DFT results

1. RuSi in R-3m: PET-OMAD-S (machine-learned potential) longitudinal acoustic velocity (polycrystalline average) 6.783 km/s, shear sound speed (polycrystalline) 3.610 km/s, Debye characteristic temperature from elastic data 520.1 K
2. V₃Mo₅ in No. 229: PET-OMAD-S (machine-learned potential) longitudinal acoustic velocity (polycrystalline average) 5.952 km/s, shear sound speed (polycrystalline) 2.791 km/s, Debye characteristic temperature from elastic data 384.7 K
3. LiHfPtTl in F-43m: PET-OMAD-S (machine-learned potential) longitudinal acoustic velocity (polycrystalline average) 3.729 km/s, shear sound speed (polycrystalline) 1.851 km/s, Debye characteristic temperature from elastic data 240.3 K
4. CoCu₄In in No. 216: PET-OMat-S (machine-learned potential) (remark: not the ground state) longitudinal acoustic velocity (polycrystalline average) 4.407 km/s, shear sound speed (polycrystalline) 2.099 km/s, Debye characteristic temperature from elastic data 295.5 K